tetragonal (P42/nmc) ZrO2 with N on 1.56% of the anion sites and H on 1.56% of the anion sites, stress-free, Zr32O62NH cell; HSE06 hybrid DFT (remark: not checked against measurements); mean optical permittivity 4.81
monoclinic HfO$_{2}$, defect pair of a carbon substitutional on oxygen and a tantalum substitutional on hafnium, charge -2, spin 1/2, on the O site with 4 Hf at a mean 2.20 Å, about C1 symmetry, nucleus: Hf with 6 O at 2.08 to 2.30 Å and 1 C at 2.15 Å, 3.9 Å from the atom with the most spin; HSE06 hybrid DFT (remark: hardly checked against measurements for such a metal; the isotropic part lacks core polarization); isotropic ¹⁷⁷Hf hyperfine coupling a 11.4 MHz; axial ¹⁷⁷Hf hyperfine coupling b (A∥ = a + 2b) 0.96 MHz
rutile GeO$_{2}$, copper interstitial; r2SCAN meta-GGA (remark: the spin is unsure; a lower state may be missing); unpaired electrons (charge +3) 0.0; unpaired electrons (charge +2) 1; unpaired electrons (charge +1) 0.0; local moment on the Cu atom (charge +2, in its PAW sphere) 0.62 μB
surface reaction Si$_{3}$H$_{8}$(a) → SiH$_{3}$SiH$_{2}$(a) + SiH$_{3}$(a) on Si-terminated NiSi$_{2}$(111) with Ni preadsorbed at 15.6 atoms nm⁻², slab area 1.15 × 10⁻¹⁴ cm² per cell; harmonic transition-state theory on rev-vdW-DF2 (remark: this method missed its lab check on clean surfaces' barriers; the barrier may be far too high, as the path may not begin at the reactant's lowest pose; the saddle is mainly another motion than the bond's breaking); log10 of the backward rate constant in s⁻¹ (300 °C, per site at unit coverages) -1.3; log10 of the reaction probability per collision from the gas (300 °C) 0.0
acid hydrolysis of the Si–O bond in the low-k organosilicate cluster model Si(CH$_{3}$)(OH)$_{2}$-OSiH$_{3}$ by aqueous H$_{3}$O⁺, 6 additional explicit H₂O, etchant at 1 mol L⁻¹, associative reaction path; B3LYP-D4/C-PCM (remark: this method missed its lab check; probably too high, as the hydronium must stay beside the bond); Gibbs energy rise at 25 °C (between the two points that set ωB97M-V's barrier) 83.3 kJ/mol
Rh(100) slab with a CH$_{3}$ adsorbate layer, slab area 1.16 × 10⁻¹⁴ cm² per cell; rev-vdW-DF2 (remark: a forced packing, past saturation); work function (11.2 per nm²) 4.59 eV; mean Bader charge per adsorbate (11.2 per nm²) -0.16 e
perovskite SrTiO3 with 2 Ba for Sr and 2 Hf for Ti in 8 formula units, one quasi-random cell, stress-free, space group Cc; DD-PBE0 on r2SCAN+rVV10 geometries (remark: not checked against measurements); calculated band gap 4.00 eV
Ta (Im$\bar{3}$m, cubic), substitutional Co (Ta site) at the 1/2⟨111⟩ dislocation of edge character, Burgers vector b = 1/2⟨111⟩, ξ = ⟨112⟩, glide on (110), linear defect density of 1 per 8.0 Å; r2SCAN on PBEsol geometries (remark: this method missed its lab check); binding energy to the dislocation (positive if they attract) 0.78 eV
amorphous indium gallium zinc oxide with an atomic ratio of In:Ga:Zn = 1:3:6, O atom (bonded to 3 Ga; to 3 Ga and 1 Zn without the defect; 2.27 Å from the defect) at an O vacancy (charge +2; the missing O was bonded to 1 Ga and 3 Zn; nearest metals Zn at 2.2 Å, Ga at 2.3 Å, Zn at 2.5 Å, Zn at 2.6 Å and Ga at 3.1 Å); r2SCAN meta-GGA (remark: not checked against measurements; a learned potential made the glass; includes a lasting rearrangement of the glass; without the cell's charged background, about 0.2 eV higher per unit of positive charge; with the core hole its sign may differ); initial-state O 1s binding-energy shift (relative to its element's mean in the defect-free film) 0.86 eV; initial-state O 1s binding-energy shift (relative to the same atom without the defect) -0.02 eV
NiSi (Pnma, orthorhombic), randomly distributed Ru_Ni substitutional defects, concentration 12% on the nickel sublattice, 6.2 per 100 sites overall; DFT (PBEsol) (remark: a cell changed shape, which a film might not allow); density of states at the Fermi level 0.27 states/(eV atom)
O-vacancy center plus extra N in the near-interface region of the Al$_{2}$O$_{3}$/Ge(001) structure, interface 1 (upper Ge(001) against Al$_{2}$O$_{3}$) + 0.4 Å into a-Al$_{2}$O$_{3}$; HSE06 hybrid DFT (remark: one site in one model; one charge is only metastable; this method missed its lab check); transition level above valence band of Ge (+1/0) -0.04 eV
amorphous ternary oxide containing indium and gallium in a mole ratio of 1 to 5, O atom (bonded to 3 Ga at 1.88 to 1.91 Å), quenched, defect-free, sample ID 3; HSE06 on r2SCAN geometries (remark: such values missed their lab check; a learned potential made the glass); quadrupole coupling C_Q of ¹⁷O 7.66 MHz
ZnO, layered hexagonal, buckling suppressed by constraint, Ge dopant on 4.17% and compensating V$_{cation}$ on 4.17% of cation sites, zero stress, one Zn$_{44}$Ge$_{2}$O$_{48}$ special quasirandom structure (SQS); HSE06 on r2SCAN+rVV10 geometries (remark: not checked against measurements); highest filled level relative to the wurtzite phase's (aligned at the anions) -0.20 eV; lowest empty level relative to the wurtzite phase's (aligned at the anions) 0.02 eV
amorphous ternary oxide containing gallium and zinc in a mole ratio of 2 to 1, O atom (bonded to 2 Ga and 1 Zn at 1.84 to 1.93 Å), quenched, defect-free, sample ID 4; HSE06 on r2SCAN geometries (remark: such values missed their lab check; a learned potential made the glass); quadrupole coupling C_Q of ¹⁷O 5.74 MHz
amorphous ternary oxide containing indium and zinc in a mole ratio of 1 to 1, O atom (bonded to 1 In and 2 Zn at 1.92 to 2.04 Å), quenched, defect-free, sample ID 7; HSE06 on r2SCAN geometries (remark: such values missed their lab check; a learned potential made the glass); quadrupole coupling C_Q of ¹⁷O 6.52 MHz
ordered Hf$_{0.5}$Zr$_{0.5}$O$_{2}$ (Pc, monoclinic), defect pair of a gallium substitutional on hafnium and a tungsten substitutional on hafnium, polar orthorhombic phase, Hf and Zr in alternate (001) planes, charge -2, spin 3/2, about C1 symmetry, nucleus: Zr with 7 O at 2.04 to 2.25 Å, 3.43 Å from the atom with the most spin; HSE06 hybrid DFT (remark: hardly checked against measurements for such a metal; the isotropic part is numerically unsure by about 3 MHz; the isotropic part lacks core polarization); isotropic ⁹¹Zr hyperfine coupling a -5.41 MHz
sinoite (Si$_{2}$N$_{2}$O), defect pair of a carbon substitutional on nitrogen and a phosphorus substitutional on silicon, charge +1, C1 symmetry, atom: the defect's C, with 1 P and 2 Si as neighbours; PBEsol at r2SCAN's lattice; single-atom (Einstein) wavenumber (stiffest axis, with all other atoms held) 943 cm-1
wurtzite GaN, defect pair of a magnesium substitutional on gallium and a zinc substitutional on gallium, charge -1, spin 1/2, about C1 symmetry, nucleus: Ga with 4 N at 1.92 to 1.95 Å, 1.92 Å from the atom with the most spin, mean of 2 alike; PBEsol on HSE06 geometries (remark: the isotropic part lacks core polarization); isotropic ⁶⁹Ga hyperfine coupling a -55.5 MHz; axial ⁶⁹Ga hyperfine coupling b (A∥ = a + 2b) -2.06 MHz
beta-Ga$_{2}$O$_{3}$, defect pair of a chlorine substitutional on oxygen and a magnesium substitutional on gallium, charge +1, spin 1/2, on the O site with 3 Ga at a mean 1.91 Å and the Ga site with 6 O at a mean 2.00 Å, about C1 symmetry, nucleus: O with 3 Ga at 1.85 to 1.93 Å, 2.74 Å from the atom with the most spin; DD-PBE0 on HSE06 geometries; isotropic ¹⁷O hyperfine coupling a -5.47 MHz; axial ¹⁷O hyperfine coupling b (A∥ = a + 2b) -5.84 MHz; quadrupole coupling eQVzz/h of ¹⁷O 6.68 MHz; net spin on the atom (in its Voronoi cell) 0.030 electrons
InN (11$\bar{2}$0) surface, otherwise clean, reaction Cl* + H* → HCl(g) (recombinative desorption) at two bonded surface atoms (In-Cl and N-H), slab model with a 1.40 nm² lateral cell; r2SCAN+rVV10; zero-point correction to the reaction energy (to the separated products) -0.15 eV
oxidation of the Ge–Ge bond in the Ge model cluster Ge(GeH$_{3}$)(OH)$_{2}$-GeH$_{3}$ by aqueous Br$_{2}$, one-step oxidation pathway at c$_{etchant}$ = 1 M, model with 3 additional explicit H₂O; ωB97M-V/C-PCM//B3LYP-D4 (remark: this method missed its lab check); Gibbs energy of the reactant complex relative to the separated reactants (25 °C) 21.0 kJ/mol; Gibbs energy of the transition state relative to the separated reactants (2 Ge-Br bonds form, Ge-Ge breaks and Br-Br breaks, 25 °C) 82.9 kJ/mol; Gibbs energy of the product complex relative to the separated reactants (25 °C) -227.4 kJ/mol
3C-SiC (space group F-43m) doped with 1.5×10²¹ cm⁻³ V occupying 3.12% of the Si sites, neutral impurities periodically arranged on sites of -42m symmetry, undoped crystal's r2SCAN cell dimensions, no spin-orbit interaction; TASK on r2SCAN geometries (remark: not checked against measurements; another form is close in energy, and other methods may prefer it); calculated mean energy of the second-lowest majority-spin V d level in the gap (above the valence band edge) 2.08 eV; calculated bottom of the second-lowest majority-spin V d level in the gap (above the valence band edge) 1.98 eV; calculated top of the second-lowest majority-spin V d level in the gap (above the valence band edge) 2.13 eV; filling of the second-lowest majority-spin V d level in the gap 0.0 %; share on V of the second-lowest majority-spin V d level in the gap 85 %
cubic GaAs, defect pair of a gallium antisite on the arsenic site and a lithium interstitial, charge 0, Cs but nearly C3v symmetry, local vibrational mode: the highest of 4, mainly a stretch of Ga-Li; r2SCAN meta-GGA (remark: a nearby empty level may soften the modes too much); isotope shift of the harmonic wavenumber (⁶Li in place of ⁷Li at the defect's Li) 28.0 cm-1
anatase TiO$_{2}$(001) hydroxylated to 4.7 terminal OH groups/nm², Ti atom (in C6H16N2Ti; bonded to 2 N, and to 2 O of the surface) of the adsorbed product of the step O-H* + O-Ti(NEtMe)3* → (O)2Ti(NEtMe)2* + HNEtMe (earlier: Ti(NEtMe)4 binds at O-H and loses NEtMe as HNEtMe), surface concentration Γ = 0.78 nm⁻²; HSE06 ΔSCF on r2SCAN+rVV10 geometries (remark: its lab check passed, but had no case like this; the real surface's full reconstruction is left out; its calibration, in a metal, may not carry over; the product may have lower forms; less sure for a transition metal in a compound); core-level Ti 2p3/2 binding energy (from the vacuum level of the adsorbate-free surface, calibrated to one measured line) 461.83 eV
the gas-phase ion-pair formation e⁻ + BMe2(CH2SiMe3) → BMe2⁺ + CH2SiMe3⁻ + e⁻; ωB97M-V//ωB97X-D3(BJ) (remark: not checked against measurements); thermochemical threshold energy at 0 K 9.57 eV
reaction SiH3CH3* → CH3* + SiH3* on Si-terminated CoSi2(111) precovered with 3.4 acac per nm², 1.49 nm² cell, acac: acetylacetonate; harmonic transition-state theory on optB88-vdW//rev-vdW-DF2 (remark: the same calculation in rev-vdW-DF2 missed its lab check on clean surfaces' barriers; the layer has a lower arrangement that the search missed; the surface itself rearranges; the layer rearranges into a higher form than its reference, and a lower one may exist; the barrier may be too low, as DFT didn't follow the whole path); log10 of the reaction probability per collision from the gas (300 °C, if the layer doesn't block it) -20.1
amorphous In-Ga oxide (In:Ga = 2:1), O atom (bonded to 2 In and 1 Ga; 3.98 Å from the defect) at an O vacancy holding one H (charge +1; as H on metal; the missing O was bonded to 4 In; nearest metals In at 2.2 Å, In at 2.2 Å, In at 2.4 Å, In at 2.6 Å and In at 3.6 Å); HSE06 on r2SCAN geometries (remark: such values missed their lab check; a learned potential made the glass; the sign means little, as η is near 1); quadrupole coupling C_Q of ¹⁷O 4.22 MHz
m-ZrO$_{2}$, nitrogen substitutional on oxygen, O sublattice position coordinated by 3 Zr atoms, mean separation 2.09 Å, total spin magnetization 1 μB (charge state +2), 0 μB (charge state +1), metastable state of the +1 defect; HSE06 + one-dimensional multiphonon theory (remark: it has rearranged away from the named sites; one charge is never the lowest (negative U); the host also self-traps holes; from an extrapolated curve; such values missed their lab check badly, and real capture can be far faster); direct multiphonon capture cross-section at 300 K (hole capture at charge +1) 4.3e-20 cm²; direct multiphonon capture cross-section at 150 K (hole capture at charge +1) 6.2e-21 cm²; direct multiphonon capture cross-section at 450 K (hole capture at charge +1) 1e-19 cm²; direct multiphonon capture coefficient at 300 K (hole capture at charge +1) 2.8e-13 cm³/s; activation energy of the capture cross-section near 300 K (hole capture at charge +1) 0.06 eV
otherwise H-covered Si0.25Ge0.75(001)-2×1, band of the antisymmetric B-H stretch of BH2 bonded to two Si (one mode per cell) at the reacting site after the step B2H6(g) → BH3* + BH3(g) (at the two atoms of one dimer (bare Si and bare Si)), 2.5 nm² cell; r2SCAN+rVV10 (remark: not checked against measurements; the product may have lower forms); infrared intensity (per cell, field normal to the surface) 0.0 km/mol
surface-fluorinated α-Al$_{2}$O$_{3}$(0001), 15.3 F nm⁻², ligand transfer F* + SiFCl3 → Cl* + SiF2Cl2, which hands Cl to a top Al atom (originally bonded to 3 O and 3 F), periodic surface cell, 1.37 nm² in area; RPBE//r2SCAN+rVV10 (remark: not checked against measurements; a surface atom is also pulled from its site); reaction energy (from the separated reactants to the adsorbed products, before desorption) 2.27 eV
amorphous ternary oxide containing indium and gallium in a mole ratio of 1 to 1, O atom (bonded to 1 In and 2 Ga; 3.69 Å from the defect) at interstitial H (charge -1; as a hydroxyl; nearest metals Ga at 2.3 Å, Ga at 2.5 Å, In at 2.5 Å, In at 3.2 Å and In at 3.2 Å); r2SCAN meta-GGA (remark: not checked against measurements; a learned potential made the glass; metals trap two of the electrons, and in HSE06 such forms are almost never as stable as charge +1; includes a lasting rearrangement of the glass; without the cell's charged background, about 0.2 eV higher per unit of positive charge; with the core hole its sign may differ); initial-state O 1s binding-energy shift (relative to its element's mean in the defect-free film) 0.12 eV; initial-state O 1s binding-energy shift (relative to the same atom without the defect) -0.03 eV
the reactant complex of the gas-phase protolysis PtCl2(CO)2 + CH3C(O)OH → Pt(CH3C(O)O)Cl(CO)2 + HCl, singlet; ωB97X-D3(BJ); Pt-Cl distance (bond that the reaction breaks) 2.30 Å; Pt-Cl Mayer bond order (bond that the reaction breaks) 0.73; H-O distance (bond that the reaction breaks) 0.98 Å; H-O Mayer bond order (bond that the reaction breaks) 0.91; Pt-O distance (bond that the reaction forms) 3.20 Å; Pt-O Mayer bond order (bond that the reaction forms) 0.04